Computed values

| Compound | Symmetry | Case | Theory | Remark | Result |
|---|---|---|---|---|---|
| ordered ZrSe1.5Te0.5 | P3m1, no. 156 | - | LDA (VWN) | - | near-Fermi-level density of states (DOS, window half-width ≈ 0.2 eV) 0.208 states/eV per atom |
| InAl3Sb2P2 | P3m1, no. 156 | +1.5% uniaxial strain along [1-100] | DFT-r2SCAN | - | V/N 26 Å³ per atom |
| Na2SrSnBr6 | R3, no. 146 | - | r2SCAN+SOC | doubtful | me* 1.53 mₑ |
| Sn2PtS4Se2 | C2/m, no. 12 | - | DFT-r2SCAN | doubtful: it includes the strain energy of another functional's geometry | ΔHf -0.5 eV atom⁻¹ |
| Na2HgSnSSe3 | Cm, no. 8 | - | DFT-PBEsol | without LO-TO splitting | ω_max(Γ) 320 cm⁻¹ |
| CsNaCdSnS4 | I-4, no. 82 | - | DFT-r2SCAN | - | me* 0.32 mₑ |
| Fr2ZnF4 | I4/mmm, no. 139 | - | HSEsol+SOC | - | bulk elastic modulus 31 GPa |
| ordered Ge0.2Si0.8 | C2/m, no. 12 | - | DFT (LDA) | - | V/N 20 Å³ per atom |
| HgZnTe2 | P-4m2 | - | EV93 | - | calculated lowest direct band-gap energy E_dir 0.466 eV |
| Rh2CoAl3 | P4/mmm, no. 123 | - | MS0 | - | magnetic moment per atom 0.1 Bohr magnetons per atom |
| La2CuSi | Fm-3m, no. 225 | - | DFT-HSE06 | - | near-Fermi-level density of states (DOS, window half-width ≈ 0.2 eV) 0.611 states/eV per atom; average electron speed at the Fermi level 3.279 10⁵ m/s |
| MgGeF4 | Amm2 | - | DFT-PBEsol | - | me* 0.49 mₑ |